With r2SCAN meta-GGA, we obtain for a Ga atom (bonded to 4 O; 2.92 Å from the defect) at interstitial H (charge -1; as a hydroxyl; nearest metals Zn at 2.5 Å, In at 2.7 Å, In at 2.7 Å, Ga at 2.9 Å and Ga at 3.6 Å) in a-InGaZnO4 (low density, 4.75 g/cc) (remark: such values missed their lab check; a learned potential made the glass; it may ionize in a larger cell; metals trap two of the electrons, and in HSE06 such forms are almost never as stable as charge +1) a ⁷¹Ga quadrupole coupling constant (C_Q) of 23.2 MHz and an electric-field-gradient (EFG) asymmetry η of 0.63.
Calculations on an interstitial H atom located within the sheet of suspended monolayer InSe with r²SCAN+rVV10 (remark: not checked against measurements) yield a binding energy of the free neutral atom to the sheet (positive if bound) of 0.83 eV.
Calculations on the magnesium–palladium neutral-atom pair in isolation (lowest-energy electronic solution found, classical scattering integral over the repulsive part of the pair potential, energy as ECM) with scalar-relativistic MP2 (remark: not checked against measurements; less sure, as one determinant describes the pair poorly) yield a momentum-transport cross section for collisions at 1000 eV of 1.06 Å² and a momentum-transport cross section for collisions at 3000 eV of 0.503 Å².
Calculations on polar orthorhombic (Pca21) HfO2 ((011) film at -3% biaxial strain) with r²SCAN+rVV10 yield a volume per cation of 32.04 Å^3, a mean polar off-site displacement of the anion sublattice from fluorite of 0.301 Å and a σin-plane, mean (+ tensile, − compressive) of -12.9 GPa.
With r²SCAN-D4//ωB97X-D3(BJ), we obtain for the gas-phase dissociative electron attachment e⁻ + AsH2(OSiMe3) → AsH2 + OSiMe3⁻ (remark: not checked against measurements) an Eth (thermochemical, 0 K) of 0.43 eV.
Calculations on zeta′-Au5Sn (at the r2SCAN equilibrium geometry) with HSE06 hybrid DFT yield a ballistic conductance per unit area across the (0001) plane of 0.471 ×10¹⁵ S/m², a ballistic conductance per unit area across the (10-10) plane of 0.640 ×10¹⁵ S/m², a ballistic conductance per unit area across the (11-20) plane of 0.635 ×10¹⁵ S/m² and a ballistic conductance per unit area across the (10-11) plane of 0.617 ×10¹⁵ S/m².
With LC-ωPBE-D3(BJ)/SMD//B3LYP-D4 with no outer waters and a literature proton hydration energy, we obtain for the aqueous [AuCl(OH)(H2O)2]⁺/[AuCl(OH)]⁻ redox couple (2 e⁻, 2 H2O released on reduction) (remark: the same calculation in ωB97M-V/SMD missed its lab check; the method's mean absolute error on like measurements is 0.44 V) a standard reduction potential E° versus the standard hydrogen electrode of 1.33 V.
Calculations on CO/MoSi2(10-11) (hexagonal phase, Si termination) with rev-vdW-DF2 yield a minimum bond length from adsorbed-species carbon to surface molybdenum of 2.03 Å and a d_C–O of the adsorbed species of 1.16 Å.
Calculations on an O atom (bonded to 1 In, 2 Ga and 1 Zn; to 1 In and 2 Ga without the defect; 2.94 Å from the defect) at an O vacancy holding one H (charge +1; as H on metal; the missing O was bonded to 1 In and 2 Ga; nearest metals Ga at 2.1 Å, Ga at 2.4 Å, In at 2.7 Å, Zn at 3.2 Å and Zn at 3.2 Å) in amorphous In-Ga-Zn-O (In:Ga:Zn = 2:1:2) with LAK on r²SCAN geometries (remark: such values missed their lab check; a learned potential made the glass) yield a ¹⁷O quadrupolar coupling constant C_Q of 2.60 MHz.
With transition-state theory on optB88-vdW//r²SCAN+rVV10, we obtain for the reaction MoOCl4 → MoOCl3* + Cl* on bare Mo(110) slab (surface cell area 1.12 nm², p = 10 Pa) (remark: r2SCAN+rVV10 missed its lab check on sticking probabilities; a lower, reacted state exists; an upper limit; no saddle was found) a log10 of the reactive sticking probability at 250 °C of 0.0.
With HISS, we obtain for a P vacancy in InP (indium(III) phosphide) (μ_tot(q = +1) = 0 μB, μ_tot(q = 0) = 1 μB) (remark: one charge is never the lowest (negative U); such values missed their lab check) a structural relaxation energy of the q = +1 state from the atomic positions of the q = 0 state of 0.39 eV, a Huang–Rhys S of the final charge state +1 after a vertical transition at the geometry of charge state 0 of 40, an energy of the effective phonon mode at charge +1, 1D configuration coordinate for the +1/0 transition of 9 meV, a structural relaxation energy of the q = 0 state from the atomic positions of the q = +1 state of 0.47 eV, a Huang–Rhys S of the final charge state 0 after a vertical transition at the geometry of charge state +1 of 44 and an energy of the effective phonon mode at charge 0, 1D configuration coordinate for the +1/0 transition of 10 meV.
With transition-state theory with Eckart tunneling on ωB97M-V//ωB97X-D3(BJ), we obtain for the gas-phase ligand-exchange reaction Si(OCH3)4 + Si2H6 → SiH(OCH3)3 + CH3OSiH2SiH3 (remark: not checked against measurements) a log10 of the reaction efficiency k/k_coll at 100 °C in the high-pressure limit of -21.7, a log10 of the reaction efficiency k/k_coll at 200 °C in the high-pressure limit of -18.3, a log10 of the reaction efficiency k/k_coll at 300 °C in the high-pressure limit of -16.2 and a log10 of the reaction efficiency k/k_coll at 400 °C in the high-pressure limit of -14.6.
With r²SCAN+rVV10, we obtain for Sb adatom on free-standing O-doped 1H-MoSe2 monolayer (one upper-face Se replaced by O) (remark: this method missed its lab check) a −ΔE_ads at the most stable site, relative to the free atom of 0.44 eV, an ETS (through-sheet penetration, free atom = 0) of 4.11 eV, an E_f at the lowest-energy site (μ_Sb = bulk Sb) of 2.35 eV, an energy at the through-sheet saddle point with respect to bulk antimony of 6.90 eV, a ΔE_min (ref. adatom on pristine sheet) of -0.16 eV and a transition-state energy for passing through the sheet, relative to an adatom on the pristine sheet of 4.39 eV.
Calculations on selenium-doped GaAs (F-43m) with a dopant concentration of 8.1×10²⁰ atoms/cm³ (3.7% of the arsenic replaced) (neutral dopants in a periodic supercell, undoped r2SCAN lattice parameters, without SOC) with HSE06 on r²SCAN geometries (remark: this method missed its lab check) yield a Moss–Burstein shift from rigid-band filling of the pure host to the same electron concentration of 0.811 eV, a rigid-band electron optical effective mass of the undoped host at equal carrier density of 0.204 mₑ and an unscreened free-carrier plasma energy from rigid filling of the undoped host's conduction bands to the same electron concentration of 2.34 eV.
With scalar-relativistic LDA, we obtain for the nickel–tantalum neutral-atom pair in isolation (pair energy minus the sum of the isolated-atom energies, lowest state found) (remark: not checked against measurements; lacks spin-orbit coupling, which matters here) a pair interaction energy at an interatomic distance of 1 Å of 129.0 eV, a pair interaction energy at an interatomic distance of 1.1 Å of 75.06 eV, a pair interaction energy at an interatomic distance of 1.2 Å of 42.67 eV, a pair interaction energy at an interatomic distance of 1.3 Å of 23.21 eV, a pair interaction energy at an interatomic distance of 1.4 Å of 11.51 eV and a pair interaction energy at an interatomic distance of 1.5 Å of 4.544 eV.
Calculations on S substituting for Co at the coincidence interface of Si-terminated CoSi2(111) with Ti(0001) (areal solute density 1/0.86 nm⁻², commensurate 7:12 surface cells, θ = 10.9°, ε(Ti) = -2.2%, -2.2%) with RPBE (remark: the same calculation in r2SCAN missed its lab check; an idealized interface, with no sites tried inside the Ti; the partner has distorted; the fracture surfaces are metastable; a lower, rearranged form isn't counted; the interface was relaxed in a higher electronic state; the conductor would break within itself first) yield a ΔW_sep per solute atom (Rice-Wang), solute on the CoSi2 fracture surface, negative for embrittlement of -1.95 eV.
Calculations on the aqueous-phase reaction of NH2O⁻ with Ge(GeH3)(OH)2-GeH3 (Ge cluster model) that breaks the Ge-Ge bond (3 extra explicit H2O, [etchant] = 1 M, associative pathway) with ωB97M-V/C-PCM//B3LYP-D4 (remark: this method missed its lab check; the change with temperature is unreliable; ωB97M-V's barriers for Ge and SiGe are far above those from measured etch rates) yield a log10(k_Eyring/s⁻¹) per bond at 80 °C with 1 mol/L etchant of 2.9.
Calculations on O vacancy near the amorphous HfO2/amorphous Al2O3 interface (4.1 Å into the amorphous HfO2 from interface 2, site bonded to 3 Hf, EF at the VBM of amorphous HfO2, vs. O2 molecules) with HSE06 hybrid DFT (remark: one site in one model; a lower structure may be missing; not checked against measurements) yield a ΔEf, charge state +2 of -3.32 eV.
With r2SCAN meta-GGA, we obtain for an O atom (bonded to 3 Ga; 2.71 Å from the defect) at an O vacancy holding two H (charge +2; as one H on metal and a hydroxyl; the missing O was bonded to 3 Ga; nearest metals Ga at 1.8 Å, Ga at 1.9 Å, Ga at 2.2 Å, Ga at 3.4 Å and Ga at 3.7 Å) in amorphous Ga-Zn oxide (Ga:Zn = 5:1) (remark: not checked against measurements; a learned potential made the glass; without the cell's charged background, about 0.2 eV higher per unit of positive charge; with the core hole its sign may differ) an O 1s BE shift (initial state only) vs. mean O BE of the defect-free film of 0.89 eV and a defect-induced initial-state shift in the O 1s binding energy of the same atom of 0.47 eV.
With r²SCAN+rVV10, we obtain for polar orthorhombic (Pca21) HfO2 with Sc on 6.25% of the cation sites and compensating vacancies on 1.56% of the O sites ((001) film at +2% biaxial strain, one quasi-random Hf30Sc2O63 cell) a volume per cation of 34.09 Å^3, a mean polar off-site displacement of the anion sublattice from fluorite of 0.254 Å and a σin-plane, mean (+ tensile, − compressive) of 8.6 GPa.
Calculations on the band of the rock of CH3 bonded to Si (mixed with the bend of OH bonded to two Al; the highest in wavenumber of 3 such; 4 modes per cell) at the reacting site after the step O-H* + SiMe3(NMe2) → O-SiMe3* + HNMe2 on hydroxylated α-Al2O3(0001), with 15.3 bridging OH per nm² (1.4 nm² cell) with rev-vdW-DF2 (remark: not checked against measurements; the product may have lower forms) yield an infrared intensity per cell for polarization perpendicular to the surface of 70 km/mol.
With rev-vdW-DF2, we obtain for Co(CO)(NO)* → Co(CO)* + NO* on Co/Si-terminated CoSi2(110) a length of the breaking Co-N bond in the transition state of 2.64 Å, a magnitude of the TS imaginary frequency with the slab atoms held fixed of 146 cm⁻¹, a Bader charge on the adsorbate in the transition state (net) of -1.67 e and a zero-point energy correction to the forward activation energy of -0.01 eV.
Calculations on the reaction HCl* → Cl* + H* on Al/Rh-terminated RhAl(110) with rev-vdW-DF2 yield a length of the breaking Cl-H bond in the transition state of 1.52 Å, a magnitude of the TS imaginary frequency with the slab atoms held fixed of 177 cm⁻¹, a Bader charge on the adsorbate in the transition state (net) of -0.22 e and a zero-point energy correction to the forward activation energy of -0.05 eV.
With HSE06 hybrid DFT, we obtain for Si on N's site in wurtzite AlN (space group P63mc) (charge 0, spin 1/2, about C1 symmetry, nucleus: Al with 3 N at 1.88 to 1.89 Å and 1 Si at 2.25 Å, 2.25 Å from the atom with the most spin) (remark: the isotropic part lacks core polarization) a smallest-magnitude principal value of the ²⁷Al hyperfine tensor of -13.8 MHz, an intermediate-magnitude principal value of the ²⁷Al hyperfine tensor of -14.8 MHz and a principal ²⁷Al hyperfine coupling of largest magnitude of -15.5 MHz.